Computed values

Task: estimate the DFT (PBE) result for a neutral interstitial H atom in baddeleyite-type HfO<sub>2</sub> (24-atom cell).
Answer: theoretical largest eigenvalue gap in the neighborhood of the Fermi level 3.986 eV and theoretical ε(lowest unoccupied) − ε(highest occupied) 0.000 eV
As measured, undoped HfO2 (monoclinic, P21/c) has a band gap of 5.7 eV.

Task: estimate the DFT (r2SCAN) result for LiC (#71).
Answer: theoretical largest eigenvalue gap in the neighborhood of the Fermi level 3.740 eV and theoretical ε(lowest unoccupied) − ε(highest occupied) 3.740 eV